Q: What does DFT-r2SCAN give for a substrate-free layer, 0.87 nm thick, parallel to the (111) plane of Si2Ti in Fddd (shortest axis a, longest axis c, slab of 14 atomic planes terminated by Si on both sides, cut 0.28 Å above the next Si plane, top face carrying an ordered N layer at 4.4 atoms nm⁻²) (remark: not checked against measurements; for the clean film: partly reconstructed from the ideal cut)?
A: The adsorption energy per N atom (against ½ N2, negative if bound, without zero-point energy) is -1.36 eV.

Task: estimate the DFT-r2SCAN result for As on Si's site in NiSi in Pnma (MnP type structure, 96-site supercell) (remark: so small an offset may be numerical).
Answer: displacement of As off the lattice site 0.02 Å